First-principles data

compound & symmetry & system & method & result \\
\hline
Mg3CdO4 & Pm-3m & -1% biaxial strain in the (001) plane & BLYP & energy relative to the unstrained cell 1.794 meV/atom; mean in-plane stress, positive in tension -2.550 GPa \\
pre-perovskite PTO & - & +3% equibiaxial strain in (001), other strain components zero & PET-OMat-S (machine-learned potential) & energy relative to the unstrained cell 6.459 meV/atom; mean in-plane stress, positive in tension 2.055 GPa \\
LaYAl2O6 & R32, #155 & uniaxially strained by +1% along [0001] & DFT (PBE) & energy relative to the unstrained cell 1.048 meV/atom; uniaxial stress, positive in tension 3.193 GPa \\
ordered SnS1.5Se0.5 & Ima2, #46 & -1% equibiaxial strain in (001) & SevenNet-0 (machine-learned potential) & energy relative to the unstrained cell 0.993 meV/atom; mean in-plane stress, positive in tension -0.639 GPa \\
Zn2AsBr & P3m1, #156 & +3% equibiaxial strain in (11-20), other strain components zero & DFT-LDA & energy relative to the unstrained cell 8.946 meV/atom; mean in-plane stress, positive in tension 2.046 GPa \\
Ru5Rh & Pmm2, #25 & +2% equibiaxial strain in (001) & PET-OMat-S (machine-learned potential) & energy relative to the unstrained cell 19.88 meV/atom; mean in-plane stress, positive in tension 11.12 GPa \\
HfWTe8 & P422, #89 & -1.5% equibiaxial strain in (001) & MACE-MPA-0 (machine-learned potential) & energy relative to the unstrained cell 4.305 meV/atom; mean in-plane stress, positive in tension -1.582 GPa \\
Ti3VO8 & C222, #21 & uniaxially strained by -1% along [100] & PET-OMat-S (machine-learned potential) & energy relative to the unstrained cell 0.571 meV/atom; uniaxial stress, positive in tension -1.556 GPa \\